Calculated properties

compound, space group, system, theory, remark, magnetization M [μB per atom], experimental value
VTe2, "P6_3mc, hexagonal", -, BEEF-vdW, -, 0.4, -
Mn3Pb, Fm-3m, on the lattice of Mn3Ge, DFT (LDA), doubtful, 0.3, -
MoRbSO6, "P312, trigonal", -, r²SCAN-L, -, 0.1, -
Fr2CuF5, P4/mmm, -, DFT-HSE06, -, 0.2, -
ZnMnHg2S2Se2, "P1, triclinic", (001)-plane biaxial strain: -1.5%, DFT-PBEsol, -, 0.0, -
AlMnTe, "F-43m, cubic", -, TM, not the ground state, 1.2, -
Ru2VSi, "Fm-3m, cubic", under 2.5 GPa pressure, LAK, not the ground state, 0.2, -
Ni4PdCo, "P2/m, monoclinic", -, rVV10, -, 0.8, -
hexagonal FeInO3, -, under 3 GPa pressure, DFT-PBEsol, not the ground state, 0.5, -
FeRh2In, Fm-3m, -, DFT (LDA), -, 1.0, -
Heusler GaIr2Mn, -, -, PBEsol+SOC, -, 1.0, -
CoAgCuBr4, "I-4, tetragonal", "uniaxially strained by +3% along [110], zero transverse strain", DFT (LDA), -, 0.4, -
Ir2MnTa, "P4/mmm, tetragonal", -, HSEsol, doubtful: it relaxed to a cell whose proportions differ from the given one's by over 8%, 1.0, -
SnMnNa2Te4, "P-4, tetragonal", -, DFT-r2SCAN, doubtful: it relaxed to a cell whose proportions differ from the given one's by over 8%, 0.0, -
CoPt2Ni, P2/m, +2.4% biaxial strain in the (001) plane, WC, -, 0.8, -
GaNi2Ta, "Fm-3m, cubic", cell parameters taken from HfNi2Ga, LDA+SOC, -, 0.0, -
MnYSi, "P4/nmm, tetragonal", cell parameters taken from LaMnSi, rVV10, -, 0.7, -
CrMo2Pt6Zn3, Cmmm, -, DFT-PBEsol, not the ground state, 0.1, -
La2Gd2ON3, "Pm, monoclinic", -, DFT-HSE06, -, 1.8, -
RuMn2Cr, "Fm-3m, cubic", -, r²SCAN+rVV10, doubtful, 2.6, -
cubic spinel V2MgO4, -, "uniaxially strained by +1.6% along [001], zero transverse strain", DFT (LDA), not the ground state, 0.6, -
Ni3Ga, Pm-3m, -, DFT-r2SCAN, -, 0.2, "Ni3Ga (Pm-3m): saturation moment per atom = 0.029 μB (doped with 0.1 at.% Fe; printed per Fe atom, magnetization)"
MnCoCaGe2, "I-4m2, tetragonal", -, DFT-r2SCAN, doubtful, 0.5, -
V3Ti2CN4, "P-6m2, hexagonal", -, DFT-r2SCAN, -, 0.1, -
VHf3C2Si2, "P3m1, trigonal", -, DFT-r2SCAN, -, 0.1, -
FeNi2MgN, P4/mmm, -, PBEsol+SOC, -, 0.3, -
CuMgNaF6, "P312, trigonal", -, SCAN, -, 0.2, -
CuPd2V, "I4/mmm, tetragonal", -, DFT-r2SCAN, -, 0.0, -
NiCoZrSi2, "I-4m2, tetragonal", uniaxial strain ε = -2% along [001], OFR2, -, 0.2, -
CdUNAs, "R-3m, rhombohedral", -, HISS, -, 0.3, -
Mn2NiGe, P4/mmm, -, SOGGA, -, 1.5, -
AgCo2Hf, "P4/mmm, tetragonal", -, DFT (LDA), -, 0.2, -